Computed values

| Formula | Symmetry | Case | Functional | Remark | Result | experiment |
|---|---|---|---|---|---|---|
| HfInAgS3(110) slab | Cmcm | thickness t = 7.0 Å | r2SCAN | - | conduction band minimum below the vacuum level 4.06 eV | - |
| CaMgS2 | Cmcm | - | SG4 | - | low-frequency dielectric constant 20.2 | - |
| TaTi2Ge6(001) slab | C222 | thickness t = 6.7 Å | r2SCAN | - | surface formation energy 1.66 J m⁻² | - |
| ZnAu5Sr | - | slab model of the (100) surface, approx. thickness 11 Å, Pt instead of the outermost Au | PBEsol | - | WF 4.83 eV | - |
| NiAgCu2Al6 | P3m1 | (11-20) surface, 8.3 Å film | vdW-DF3-opt1 | - | WF 4.74 eV | - |
| AuFeSb4(010) slab | P21/c | thickness t = 12.8 Å | HSE12 | - | total magnetic moment per atom 0.33 Bohr magnetons per atom | - |
| Sc6As3PS2 | C2/m | Sc_{i} (q = 0), vs. pure elements, 36 atoms/cell | PBEsol | - | formation energy E_f 4.28 eV | - |
| Al3CuMg3Ge2 | P-62m | - | r²SCAN+SOC | - | atomic volume 17.2 Å³/atom | - |
| monoclinic Ga2S3 | Cc | Te substituting for S (site 2 of 3), 1 in 18 | PET-OMat-S (machine-learned potential) | - | substitution energy 0.90 eV | - |
| 2H-TaS2 | P63/mmc | Sn_{S}, 6.25% Sn doping | optPBE-vdW | doubtful: the average over energy may be far from the value at the Fermi level itself, and can even change the other way | density of states N(E) averaged over approximately E_F ± 0.4 eV 0.501 states/eV per atom | - |
| CGe3 | Pmmn | - | BEEF-vdW | - | E_form 0.43 eV per atom | - |
| ordered AlP0.5As0.5 | P1 | Sb_{As} (site 4 of 4), 1 out of 8 | PBEsol | doubtful: it relaxed to a cell whose proportions differ from the given one's by over 8% | substitution energy 1.06 eV | - |
| NiAs-type SnIr | - | - | r2SCAN | - | E_form -0.25 eV per atom | - |
| Ga2ScYN4 | P2/m | V_{N} (q = 0) (next to 3 Ga, 1 Sc and 2 Y), calculated in a cell of 32 atoms | LDA | doubtful: the moment doesn't fit the electron count, so bands are partly filled on this k-mesh | cell spin magnetic moment 0.735 μ_B; largest atomic spin magnetic moment 0.105 μ_B | - |
| PtLa4SeS2 | P2/m | Te_{Se}, 1 out of 4 | PET-OMat-S (machine-learned potential) | - | substitution energy 1.07 eV | - |
| Al4InAg3La2 | P-4m2 | - | r2SCAN | - | cell parameter a 4.458 Å; c lattice constant 10.98 Å | - |
| NpFe2Si2 | I4/mmm | (100) surface, 7.8 Å film | N12 | doubtful: it includes the strain energy of another functional's geometry | surface formation energy 2.63 J m⁻² | - |
| FeY2C2(001) slab | C2/m | thickness t = 11.3 Å | r2SCAN | doubtful | surface formation energy 1.94 J m⁻² | - |
| Pt2MnSe6 | - | Se_{Pt} (q = 0) in a sheet, calculated in a cell of 27 atoms | r2SCAN | - | conduction band minimum below the vacuum level 4.91 eV | - |
| BaNiSi | Cmce | (001) surface, 3.8 Å film | r2SCAN | - | computed energy gap 0.54 eV | - |
| GaRu3Ti2 | P-3m1 | - | HSE06 | - | density of states N(E) averaged over approximately E_F ± 0.4 eV 0.409 states/eV per atom | - |
| GaAuTe2 | P1 | Au_{Ga} (q = 0) (next to 1 Au and 4 Te), vs. pure elements, 32 atoms/cell | MACE-MPA-0 (machine-learned potential) | doubtful: it includes the strain energy of another functional's geometry | formation energy E_f 0.86 eV | - |
| Sb2AsS2 | C2/m | W_{As}, 1 out of 6 | rVV10 | - | substitution energy 3.46 eV | - |
| langasite-type Ca3Al3Si2TaO14 | - | Cd_{Al}, 1 out of 9 | PBEsol | - | cell spin magnetic moment 1 μ_B; largest atomic spin magnetic moment 0.188 μ_B | - |
| InAg6Sb | Pmm2 | Ag_{In} (q = 0), vs. pure elements, 32 atoms/cell | OFR2 | doubtful: it includes the strain energy of another functional's geometry | formation energy E_f 0.38 eV | - |
| Rh3Ti2 | I4/mmm | - | r2SCAN | - | density of states N(E) averaged over approximately E_F ± 0.2 eV 0.680 states/eV per atom | - |
| ordered HfTe0.5Se2.5 | Pm | - | r²SCAN+D3(BJ) | - | E_form -1.11 eV per atom | - |
| L10 FeNi | P4/mmm | - | r²SCAN+rVV10 | - | density of states N(E) averaged over approximately E_F ± 0.4 eV 0.617 states/eV per atom; spin polarisation near the Fermi level -56.55 %; largest atomic spin magnetic moment 2.939 μ_B | Fe0.5Ni0.5 (alloy, Fm-3m): ordered moment = 2.54 μB (single crystal, for Fe, 300 K, disordered, neutron scattering) |
| Na3BrI2 | Immm | neutral Na vacancy (site 2 of 2), 30-atom cell | M11 | - | computed largest eigenvalue gap in the neighborhood of the Fermi level 5.824 eV; largest atomic spin magnetic moment 0.202 μ_B | - |
| AlZn2AgSe4 | I-42m | - | AM05 | - | computed largest eigenvalue gap in the neighborhood of the Fermi level 1.058 eV; computed HOMO-LUMO energy gap ΔE_HL 1.058 eV | - |
| AlAg2 | P2/m | - | r2SCAN | - | cell parameter a 4.968 Å; unit-cell parameter b 2.888 Å; c lattice constant 7.095 Å | - |
| Pd4BiAs3 | Imm2 | (010) surface, 12.0 Å film | BEEF-vdW | - | WF 5.19 eV | - |